Simulation summary

Q: What does r²SCAN give for Zn2Ag2Al (I4/mmm)?
A: The V/N is 15.8 Å^3/atom.

Task: estimate the GGA-PBEsol result for InGaTe2 (P4/mmm) (at 1.5 GPa).
Answer: V/N 26.3 Å^3/atom

Q: What does GGA-PBEsol give for HfMoSi (Fmmm)?
A: The V/N is 15.9 Å^3/atom.

Q: What does r²SCAN-L give for TiCu2Zn (Fm-3m)?
A: The V/N is 13.3 Å^3/atom.

Task: estimate the r²SCAN+D4 result for NaMg2AlS4 (I-42m).
Answer: V/N 22.3 Å^3/atom

Task: estimate the GGA-PBEsol result for SrInBi (P3m1).
Answer: V/N 33.8 Å^3/atom

Task: estimate the DFT-LDA result for V3PdN (Pm-3m).
Answer: V/N 11.5 Å^3/atom

Task: estimate the DFT-LDA result for Al5P2As2Sb (R3m) (at a pressure of 6 GPa).
Answer: V/N 21.1 Å^3/atom

Task: estimate the GGA-PBEsol result for CaVZnF6 (P312) (biaxially strained by +3.6% in the (0001) plane).
Answer: V/N 13.3 Å^3/atom

Q: What does PET-OMat-S (machine-learned potential) give for MgTaIr2 (I4/mmm)?
A: The V/N is 15.7 Å^3/atom.

Q: What does PET-OMat-S (machine-learned potential) give for ZnIn4Sb4S (R3m)?
A: The V/N is 33.7 Å^3/atom.

Task: estimate the r²SCAN result for Ag2CuAsSe4 (I-4).
Answer: V/N 24.3 Å^3/atom